[r²SCAN ΔSCF on r²SCAN+rVV10 geometries] AlN(0001) with 0.75 ML OH and 0.25 ML H₂O together capping every top Al atom, Zr atom (bonded to 4 Cl, and to 3 O of the surface) of intact adsorbed ZrCl4, coverage 1.00 per nm² (remark: its lab check passed, but had no case like this; the slab has an unscreened polarization field; the surface is metastable, as it has a lower form; partly dissociated, with a bond stretched by over 18%; the slab's own field lowers the top's lines by roughly 0.55 eV against the substrate's; its calibration, in a metal, may not carry over; a bond of the surface opens; less sure for a transition metal in a compound): Zr 3d5/2 binding energy (referenced to the vacuum level of the adsorbate-free surface, calibrated to one measured line) = 187.17 eV
[r²SCAN ΔSCF on r²SCAN+rVV10 geometries] fluorinated wurtzite-phase ZnO(10-10) carrying 11.9 F/nm², Zr atom (in Cl3Zr; bonded to 3 Cl, and to 2 F and O of the surface) of reacted ZrCl4 (split into Cl3F2Zr (with F2 from the slab, on O and Zn) and Cl (on Zn)), coverage 0.75 per nm² (remark: its lab check passed, but had no case like this; the surface is metastable, as it has a lower form; its calibration, in a metal, may not carry over; other products may be lower; less sure, as electrons probably drifted into a level that the hole pulls down; less sure for a transition metal in a compound): Zr 3d5/2 binding energy (referenced to the vacuum level of the adsorbate-free surface, calibrated to one measured line) = 189.48 eV
[r²SCAN ΔSCF on r²SCAN+rVV10 geometries] uncovered (111) face of copper, Zr atom (bonded to 3 N and 5 C) of intact adsorbed ZrCp(NMe2)3, coverage 0.67 per nm² (remark: its lab check passed, but had no case like this; its calibration, in a metal, may not carry over; less sure for a transition metal in a compound): BE(Zr 3d5/2) relative to the Fermi edge with single-line experimental calibration = 180.87 eV
[PBEsol ΔSCF on r²SCAN+rVV10 geometries] bare monoclinic ZrO2(001), surface Zr atom (bonded to 6 O; 0.9 Å below the adsorbate-free surface's top heavy atom) beside reacted acetylacetone (enol) (split into C5H7O2 (on Zr) and H (on O)), coverage 0.93 per nm² (remark: its lab check passed, but had no case like this; the surface is metastable, as it has a lower form; its calibration, in a metal, may not carry over; other products may be lower; less sure for a transition metal in a compound): Zr 3d5/2 binding energy (referenced to the vacuum level of the adsorbate-free surface, calibrated to one measured line) = 186.84 eV
[HSE06 ΔSCF on r²SCAN+rVV10 geometries] F-terminated m-HfO₂(-111) (18.3 F nm⁻²), Zr atom (bonded to 4 N, and to 2 F of the surface) of intact adsorbed Zr(NMe2)4, coverage 0.76 per nm² (remark: its lab check passed, but had no case like this; the surface is metastable, as it has a lower form; its calibration, in a metal, may not carry over; a bond of the surface opens; less sure for a transition metal in a compound): Zr 3d5/2 binding energy (referenced to the vacuum level of the adsorbate-free surface, calibrated to one measured line) = 187.88 eV
[r²SCAN ΔSCF on r²SCAN+rVV10 geometries] am-InGaZnO₄ with a surface OH concentration of 6.9 per nm², Zr atom (in C6H16N2Zr; bonded to 2 N, and to 2 O of the surface) of the adsorbed product of the step O-H* + O-Zr(NEtMe)3* → (O)2Zr(NEtMe)2* + HNEtMe (earlier: Zr(NEtMe)4 binds at O-H and loses NEtMe as HNEtMe), coverage 0.86 per nm² (remark: its lab check passed, but had no case like this; one small patch, and a learned potential made the glass; the surface is metastable, as it has a lower form; its calibration, in a metal, may not carry over; the product may have lower forms; less sure for a transition metal in a compound): Zr 3d5/2 binding energy (referenced to the vacuum level of the adsorbate-free surface, calibrated to one measured line) = 185.22 eV
[RPBE ΔSCF on r²SCAN+rVV10 geometries] pristine TiN (100) facet, Zr atom (in Cl3Zr; bonded to 3 Cl, and to N of the surface) of the adsorbed product of the step ZrCl4 → ZrCl3* + Cl*, coverage 0.86 per nm² (remark: its lab check passed, but had no case like this; its calibration, in a metal, may not carry over; the product may have lower forms; less sure for a transition metal in a compound): BE(Zr 3d5/2) relative to the Fermi edge with single-line experimental calibration = 180.21 eV
[HSE06 ΔSCF on r²SCAN+rVV10 geometries] am-Al₂O₃ with a surface OH concentration of 7.2 per nm², Zr atom (bonded to 4 N, and to O of the surface) of intact adsorbed Zr(NMe2)4, coverage 0.45 per nm² (remark: its lab check passed, but had no case like this; one small patch, and a learned potential made the glass; the surface is metastable, as it has a lower form; its calibration, in a metal, may not carry over; at best metastable, as a reacted form is lower; less sure for a transition metal in a compound): Zr 3d5/2 binding energy (referenced to the vacuum level of the adsorbate-free surface, calibrated to one measured line) = 185.87 eV
[PBEsol ΔSCF on r²SCAN+rVV10 geometries] hydroxylated β-Ga2O3(010), with 5.8 terminal OH and 5.8 bridging OH per nm², Zr atom (in Cl3Zr; bonded to 3 Cl, and to 3 O of the surface) of the adsorbed product of the step O-H* + ZrCl4 → O-ZrCl3* + HCl, coverage 0.73 per nm² (remark: its lab check passed, but had no case like this; its calibration, in a metal, may not carry over; the product may have lower forms; less sure for a transition metal in a compound): Zr 3d5/2 binding energy (referenced to the vacuum level of the adsorbate-free surface, calibrated to one measured line) = 186.98 eV